First-principles data

Formula, Space group, Case, Method, Result
Li3Mg2SbO6, C2/m, 121Sb Mössbauer spectrum, r2SCAN meta-GGA, isomer shift against InSb (Sb) 8.00 mm/s; quadrupole coupling (Sb) -1.16 mm/s; field gradient Vzz (Sb) 2.64 ×10²¹ V/m²; field gradient's asymmetry (Sb) 0.56
F₄O₄Pd₂RaSr₃, No. 99, -, r2SCAN meta-GGA, spin polarisation of current -14 %
HfMg₂Zr₂, No. 139, -, r2SCAN meta-GGA, absorption of a small sphere in water (400 to 700 nm) 14 μm²/μm³; absorption of a small sphere in water (700 to 1350 nm) 3.9 μm²/μm³
O₆RuSr₂Ti, No. 225, -, r2SCAN meta-GGA, shear modulus 105 GPa; Young's modulus 266 GPa; Poisson ratio 0.27; density 5.81 g/cm³; hydrostatic bulk modulus 193 GPa; universal anisotropy index 0.08
K2BaMnV2O8, P-3m1, -, HSE06 hybrid DFT, computed least direct gap 4.24 eV
AlF₆LiMg, No. 150, -, HSE06 hybrid DFT, computed least direct gap 10.38 eV; computed band gap with spin-orbit coupling 10.38 eV
Ba₃In₃Rh₂, No. 63, -, r2SCAN meta-GGA, computed band gap 0.00 eV
HfIn₂Mg, No. 123, -, r2SCAN meta-GGA, unscreened plasma energy of free electrons 5.10 eV; least unscreened plasma energy over polarisations 5.01 eV; lowest plasmon 12.82 eV; sunlight absorbed by an opaque piece 43 %; daylight through a 10 nm film 18 %; width of hyperbolic range 0.00 eV
RbTl2Sn2I7, Imm2, -, r2SCAN+rVV10, field gradient Vzz (Sn) -5.91 ×10²¹ V/m²; field gradient's asymmetry (Sn) 0.69
CeCl₇Li₃, No. 8, -, r2SCAN+rVV10, energy above hull 58 meV/atom; cohesive energy 3.82 eV/atom; density 2.55 g/cm³
F₆NaTeTl, No. 163, -, r2SCAN shifted to the HSE06 gap, refractive index at long wavelengths 1.64; electronic permittivity 2.69; refractive index at 589 nm 1.68; birefringence at long wavelengths 0.002; birefringence at 589 nm 0.008; Abbe number 24
GdP₂Tc₂, No. 139, -, r2SCAN meta-GGA, mean Bader basin volume (Gd) 16.7 Å³; mean Bader basin volume (Tc) 16.2 Å³; mean Bader basin volume (P) 16.5 Å³